Simulation summary

- bare RuAl(110), surface Ru atom (bonded to 6 Al and 4 Ru, and to 2 C of the adsorbate; 0.2 Å above the adsorbate-free surface's top heavy atom) beside intact adsorbed NiCp2, coverage 1.00 per nm²: RPBE ΔSCF on r2SCAN+rVV10 geometries (remark: its lab check passed, but had no case like this; partly dissociated, with a bond stretched by over 18%) core-level Ru 3d5/2 binding-energy shift (relative to the substrate's own line) 0.25 eV
- Ru(0001), with a full layer of H in fcc hollows, Ru atom (in HO4Ru; bonded to 4 O) of reacted RuO4 (turned into HO4Ru (with H from the slab, on Ru)), coverage 0.99 per nm²: RPBE ΔSCF on r2SCAN+rVV10 geometries (remark: not checked against measurements; other products may be lower; less sure for a transition metal in a compound) core-level Ru 3d5/2 binding-energy shift (relative to Ru bonded to 4 O in gaseous RuO4, after adding the adsorbate-free surface's work function) -7.52 eV
- silanol-terminated SiO2 (α-cristobalite, (101) face) with 4.9 single ≡Si–OH sites per nm², Ru atom (in a molecule with no bond to the surface; bonded to 10 C) of intact adsorbed (benzene)(1,3-cyclohexadiene)ruthenium, at a coverage of 0.61/nm²: HSE06 ΔSCF on r2SCAN+rVV10 geometries (remark: not checked against measurements; less sure for a transition metal in a compound) core-level Ru 3d5/2 binding-energy shift (relative to Ru bonded to 10 C in gaseous Ru(C6H6)(chd)) 0.15 eV